Calculated properties

C4CrNb2Zr(11-20) (space group R3m, #160) (d_slab = 4.7 Å) was studied in DFT-PBEsol, where its workfunction equals 4.0 eV.